Simulation summary

HSEsol predicts that a (010) slab of La6 P1 Sb5 in C2/m (film thickness 13.5 Å) has a density of states within about 0.2 eV of the Fermi energy of 0.158 states/eV per atom. DFT-PBEsol predicts that a (100) slab of Fe1 Ti4 in I4/m (film thickness 14.1 Å) has a density of states within about 0.2 eV of the Fermi energy of 1.256 states/eV per atom. PBEsol+SOC predicts that Mo1 Ni1 P2 Sr1 in I-4m2 has a density of states within about 0.2 eV of the Fermi energy of 0.452 states/eV per atom. MS0 gives a (100) slab of B2 C1 Ni2 Yb1 in I4/mmm (film thickness 5.2 Å) a density of states within about 0.2 eV of the Fermi energy of 0.338 states/eV per atom. DFT-HSE06 predicts that a (110) slab of Ga1 Mg4 Zn1 in P4/mmm (film thickness 11.5 Å) (remark: doubtful) has a density of states within about 0.2 eV of the Fermi energy of 0.374 states/eV per atom. DFT-PBEsol predicts that a (10-10) slab of Al2 Ir1 in P-62m (film thickness 12.3 Å) has a density of states within about 0.2 eV of the Fermi energy of 0.365 states/eV per atom. DFT-r2SCAN predicts that In1 Pt2 Sr2 in C2/c has a density of states within about 0.2 eV of the Fermi energy of 0.343 states/eV per atom. DFT-PBEsol predicts that a (110) slab of Ca4 Mg1 in I4/m (film thickness 20.3 Å) has a density of states within about 0.2 eV of the Fermi energy of 1.336 states/eV per atom.